Calculated properties

- Mo (molybdenum) in Im3̄m, B-N pair (interstitial B and interstitial N), supercell size: 108 sites: r2SCAN (remark: not checked against measurements; the interaction reaches far, so further shells and periodic images may matter; only an order of magnitude, with no vibrational entropy) log10 of the equilibrium pairing constant (the pairs' concentration over the product of the lone atoms', all per host atom, in dilute solution at 100 °C) 6.3, log10 of the equilibrium pairing constant (the pairs' concentration over the product of the lone atoms', all per host atom, in dilute solution at 400 °C) 3.8